Computed values

According to DFT (LDA), trigonal WSSe (No. 164) (+3% shear strain between [1-100] and [11-20]) has an energy relative to the unstrained cell of 4.861 meV/atom and a shear stress of 2.837 GPa.

At the DFT-PBE level, cubic perovskite KNbO3 (-1% biaxial strain in the (001) plane) shows an energy relative to the unstrained cell of 3.631 meV/atom and a mean in-plane stress, positive in tension of -4.547 GPa.

At the DFT-PBEsol level, trigonal Ge7C (No. 156) (-0.8% biaxial strain in the (0001) plane) shows an energy relative to the unstrained cell of 1.645 meV/atom and a mean in-plane stress, positive in tension of -1.501 GPa.

At the DFT-PBEsol level, fluorite CdF2 (-4.5% uniaxial strain along [110]) shows an energy relative to the unstrained cell of 6.572 meV/atom and a uniaxial stress, positive in tension of -3.413 GPa.

At the DFT-PBE level, GaBiO4 (P3121) (-3% biaxial strain in the (0001) plane) shows an energy relative to the unstrained cell of 4.116 meV/atom and a mean in-plane stress, positive in tension of -1.059 GPa.

According to PET-OMAD-S (machine-learned potential), monoclinic Ir2B3 (No. 12) (-1.5% uniaxial strain along [001]) has an energy relative to the unstrained cell of 2.003 meV/atom and a uniaxial stress, positive in tension of -4.304 GPa.

According to DFT-r2SCAN, MgZnO2 (R-3m) (-1% uniaxial strain along [0001]) has an energy relative to the unstrained cell of 0.892 meV/atom and a uniaxial stress, positive in tension of -2.988 GPa.

At the DFT (LDA) level, tetragonal Sc2AlN3 (No. 139) (+2.4% biaxial strain in the (110) plane) shows an energy relative to the unstrained cell of 16.28 meV/atom and a mean in-plane stress, positive in tension of 10.38 GPa.